Calculated properties

beta-Ga2O3 [C2/m], Al on Ga's site next to Li on Ga's site, charge 0, spin 1, on the Ga site with 4 O at a mean 1.84 Å and the Ga site with 6 O at a mean 2.00 Å, about C1 symmetry, nucleus: O with 3 Ga at 1.85 to 1.99 Å, 3.94 Å from the atom with the most spin / HSE06 / Np↑ − Np↓ in the atom's PAW sphere 0.111 electrons
monoclinic HfO2, Cd_Hf defect, charge -1, spin 1/2, about C1 symmetry, nucleus: O with 3 Hf at 2.13 to 2.20 Å and 1 Cd at 2.35 Å, 2.67 Å from the atom with the most spin / HSE06 (remark: this charge is never the stable one) / Np↑ − Np↓ in the atom's PAW sphere 0.027 electrons